| compound | symmetry | system | functional | remark | result |
|---|---|---|---|---|---|
| amorphous ternary oxide containing indium and gallium in a mole ratio of 1 to 2 | - | O atom (bonded to 1 In and 2 Ga; to 2 In and 2 Ga without the defect; 3.92 Å from the defect) at an O vacancy (charge +2; the missing O was bonded to 1 In and 2 Ga; nearest metals Ga at 1.7 Å, Ga at 1.9 Å, In at 2.2 Å, In at 3.2 Å and Ga at 3.5 Å) | HSE06 on r²SCAN geometries | such values missed their lab check; a learned potential made the glass | C_Q(¹⁷O) 4.83 MHz |
| bare rutile SnO2(110) | - | ordered monolayer of the thiol C8H18S (R-SH → RS* + H*, R = octyl, H* on a surface anion), 3.11 molecules per nm², 2 per cell | rev-vdW-DF2 | this kind of calculation missed its lab check; sensitive to the slab's thickness; such changes were mostly too negative | ΔWF upon coating (vacuum-level offset, band bending not included) -1.40 eV |
| amorphous Al2O3 with 7.2 OH per nm² | - | trimethylaluminium adsorbed on a full inhibitor layer of acetic acid (bound by AcOH + OH* → C2H3O2* + H2O; 5.4 per nm²), less one molecule per cell,, 1.11 nm² cell | optB88-vdW//r²SCAN+rVV10 | not checked against measurements; one patch of a glass that a learned potential made; the reference layer relaxed to a lower form; the slab has a lower form | adsorption energy of the intact molecule, negative when bound -1.51 eV |
| Si–N bond cleavage in Si(NH<sub>2</sub>)<sub>2</sub>(OH)-NHSiH<sub>3</sub> (a silicon nitride cluster model) by HF<sub>2</sub>⁻ with NH<sub>4</sub>⁺ in aqueous solution | - | 3 extra explicit H2O, [preassociated etchant] = 1 M, associative mechanism | ωB97M-V/SMD//B3LYP-D4 | this method missed its lab check | electronic energy change from the isolated reactants to the product complex -129.2 kJ mol⁻¹ |
| amorphous In-Ga-Zn oxide (In:Ga:Zn = 1:3:6) | - | O atom (bonded to 2 Ga and 1 Zn; to 2 Ga and 2 Zn without the defect; 2.81 Å from the defect) at an O vacancy holding two H (charge +2; as one H on metal and a hydroxyl; the missing O was bonded to 1 In, 1 Ga and 1 Zn; nearest metals Ga at 2.1 Å, Zn at 2.5 Å, In at 2.7 Å, Zn at 3.3 Å and Ga at 3.5 Å) | LAK on r²SCAN geometries | such values missed their lab check; a learned potential made the glass | C_Q(¹⁷O) 3.39 MHz |
| Pca21-phase ZrO<sub>2</sub> with Si on 6.25% of cation sites, the Si dopants taking adjacent cation planes normal to the polar phase's c axis in succession | - | stress-free Zr<sub>30</sub>Si<sub>2</sub>O<sub>64</sub> supercell, lowest-barrier unconstrained polarization reversal pathway found in 32 f.u. | r²SCAN+rVV10 | not checked against measurements; the path passes a structure below both polar states | energy barrier to polarisation reversal, ΔE<sub>b</sub> 0.8 meV per formula unit |
| gaseous TiCp | - | name: (cyclopentadienyl)titanium | ωB97X-D3(BJ) | a ground state's spin is unsure | Ti Hirshfeld charge 0.13 e; Hirshfeld charge on the Cp ligand -0.13 e; Hirshfeld spin density on Ti 2.80; Hirshfeld α − β electron population of the cyclopentadienyl ligand 0.20 |
| the reaction TiBr2* + H* → TiBr* + HBr* on N/Ti-terminated TiN(100) | - | - | harmonic transition-state theory on r²SCAN+rVV10//rev-vdW-DF2 | the same calculation in rev-vdW-DF2 missed its lab check on barriers; freeing the products takes more than this barrier; probably too high; only an estimate, as no saddle converged; a reactant or product has no intact minimum | lg(k<sub>f</sub>/s⁻¹) at 200 °C, site-normalised, unit coverages -17.1; lg(k<sub>f</sub>/s⁻¹) at 300 °C, site-normalised, unit coverages -11.6; lg(k<sub>f</sub>/s⁻¹) at 400 °C, site-normalised, unit coverages -7.7 |
| BH<sub>3</sub> adsorbate on a clean NiSi(010) substrate, space group Pnma (No. 62, standard setting), b shortest | - | undissociated, 0.89 molecules/nm² | rev-vdW-DF2 | not checked against measurements; may include a relaxation of the slab itself; the thin slab distorts; counts from the monomer, though the vapour can be largely dimers; the surface is metastable, as it has a lower form | energy of adsorption, negative when adsorption is favorable -1.77 eV |
| transition state for gas-phase ligand exchange between Si(CH<sub>3</sub>)<sub>4</sub> and Zn(C<sub>2</sub>H<sub>5</sub>)<sub>2</sub> to give Si(CH<sub>2</sub>CH<sub>3</sub>)(CH<sub>3</sub>)<sub>3</sub> and Zn(C<sub>2</sub>H<sub>5</sub>)(CH<sub>3</sub>) | - | via the spin-singlet route | ωB97X-D3(BJ) | - | distance between the Zn and C atoms of the bond being made 2.08 Å; Zn–C Mayer bond order (forming bond) 0.67 |
| monoclinic HfO2 | P21/c | Ti on Hf's site next to a vacancy of O, charge +2, on the O site with 3 Hf at 2.04 to 2.14 Å, atom: Hf with 6 O at 2.03 to 2.20 Å, 2.3 Å from the defect | HSE06 ΔSCF on r²SCAN geometries | such values missed their lab check, which had only other elements; the frozen core may make Hf's shifts 10 to 20% too large | Hf 4f core-level shift relative to the perfect crystal 0.58 eV |
| Si(111):H with one H per top Si | - | etch step (*Si)3SiH + H2O(g) + H2O(g) → (*Si)3Si(OH) + H2(g) + H2O(g) (H2O replacing H, with a second H2O as the proton's relay), surface unit cell of 1.15 nm² | HSE06-D3(BJ)//r²SCAN+rVV10 | r2SCAN+rVV10 missed its lab check on barriers | energy barrier from the adsorbed state 1.26 eV; transition-state energy relative to the separated reactants 0.80 eV; activation energy of the reverse reaction, measured from the adsorbed products 1.61 eV; effective barrier including desorption, defined as the largest rise from any state to a later state 1.26 eV |
| the reaction Hf(N(CH3)2)(Cp)* → Hf(Cp)* + N(CH3)2* on Si-terminated HfSi(210) (axes b < c < a) | - | - | rev-vdW-DF2 | this method missed its lab check | activation energy from the adsorbed reactant 1.66 eV |
| NbTe<sub>4</sub> | P4/mcc | r2SCAN-optimized geometry | PBEsol + Boltzmann transport with a constant relaxation time | the same calculation in r2SCAN missed its lab check on Hall coefficients for a constant mean free path; without dispersion, so weakly bound layers or chains may lie too far apart; so anisotropic that a polycrystal's value can lie far from the mean | weak-field ordinary Hall coefficient at 295 K with the magnetic field along the a axis -7.08 ×10⁻¹⁰ m³/C; ordinary Hall resistivity per unit field ρ<sub>H</sub>/B at 295 K for weak B along c (negative for electron-like conduction) -44.5 ×10⁻¹⁰ m³/C; ordinary Hall coefficient R<sub>0</sub> in the weak-field limit at 295 K, averaged over directions (negative for electron-like carriers) -19.6 ×10⁻¹⁰ m³/C |
| P63mc phase of GaN incorporating 2.7×10²¹ Ge atoms per cm³ in place of 6.25% of its Ga atoms | - | neutral dopants arranged periodically, fixed undoped r2SCAN cell, without spin-orbit interaction | LAK on r²SCAN geometries | not checked against measurements | Fermi level referenced to the CBM in the charged, jellium-compensated undoped cell with as many conduction electrons 1.865 eV |
| Ta | Im-3m | B on Ta's site | RPBE + defect scattering theory | - | Δρ<sub>0</sub>/c in the dilute limit 5.96 μΩ cm per at.% |